Ta2PdS6 (C2/m), antisite Pd on the Ta sublattice (Pd_Ta), growth conditions giving the lowest defect formation energy by r²SCAN+rVV10 with HSE06 band edges => E_f(q = +1, E_F = E_VBM) 2.38 eV, E_f(q = 0, E_F = E_VBM) 1.86 eV, E_f(q = -1, E_F = E_VBM) 2.01 eV, E_f(q = -2, E_F = E_VBM) 3.00 eV
HfTaC2 (P4/mmm), (110) surface, ending in HfTaC2 over HfTaC2 by r2SCAN => out-of-plane displacement of outer hafnium atoms (positive away from the slab centre) -0.04 Å, out-of-plane displacement of outer tantalum atoms (positive away from the slab centre) -0.18 Å, out-of-plane displacement of outer carbon atoms (positive away from the slab centre) 0.01 Å
Y2(CO3)3 (yttrium(III) carbonate) (I2_13), Cu interstitial (Cu_i), growth conditions giving the lowest defect formation energy by r²SCAN with HSE06 band edges (remark: further charges may be stable) => E_f(q = +2, E_F = E_VBM) -3.98 eV, E_f(q = +1, E_F = E_VBM) -2.00 eV, E_f(q = 0, E_F = E_VBM) 3.43 eV, E_f(q = -1, E_F = E_VBM) 8.22 eV
Ca2P2S6 (P2_1/c), O-for-S substitution (O_S), Wyckoff 4e, fractional coordinates (0.08, 0.19, 0.93), defect formation energy minimized over allowed chemical potentials by r²SCAN with HSE06 band edges (remark: further charges may be stable) => E_f(q = 0, E_F = E_VBM) 0.49 eV